formula; symmetry; case; theory; result
Ga3In3NP4As; P1; (010) biaxial strain, ε = -0.75%; HSE06 hybrid DFT; "unit-cell parameter a 6.698 Å; lattice constant b 6.795 Å; lattice constant c 7.473 Å; mass per unit volume 5.002 g/cm^3; mean nearest-neighbor separation 2.247 Å; shortest Ga–neighbor distance in the first coordination shell 1.958 Å"
Al2GaB2P5; R3m; -; r2SCAN+D3(BJ); directionally averaged hole effective mass (harmonic mean) 0.361 mₑ
Mo3Hf2Ta3C8 (molybdenum hafnium tantalum carbide); P2/m; -; r2SCAN meta-GGA; Debye temperature ΘD from the average sound velocity 628.2 K
TiMo2Co intermetallic; Imm2; all spins aligned parallel; DFT (PBEsol); "unit-cell parameter a 3.114 Å; lattice constant b 4.330 Å; lattice constant c 8.349 Å; mass per unit volume 8.810 g/cm^3; mean nearest-neighbor separation 2.584 Å"
Al2SSe2; I4_1md; at a pressure of 1 GPa; r2SCAN meta-GGA; mean atomic volume 26.4 Å³ per atom
Al2Ga2NP3; P3m1; uniaxial [0001] strain of -1.5%; B3PW91; computed direct band gap 1.451 eV
InAl5N6 (indium aluminum nitride); P3m1; (0001) biaxial strain, ε = -3%; DFT (PBEsol); "directionally averaged hole effective mass (harmonic mean) 0.740 mₑ; E_strain 27.14 meV atom⁻¹; ⟨σ∥⟩ (tension positive) -13.38 GPa"
ZrPt2S2Se4; Cm; -; PET-OMat-S+D3(BJ) (machine-learned potential); "shear modulus (VRH average) 23.30 GPa; aggregate Young's modulus Y (VRH) 59.58 GPa; νH 0.278"